Calculated properties

Within ωB97X-D3(BJ), the product complex of the gas-phase silylation Rh(acac)(cod) + SiHCl3 → Rh(SiCl3)(cod) + Hacac (singlet; Hacac: acetylacetone (enol), acac: acetylacetonate, cod: 1,5-cyclooctadiene) is found to have a H–O distance (bond formed in the reaction) of 0.99 Å and a Mayer bond order of the H–O bond formed in the reaction of 0.90.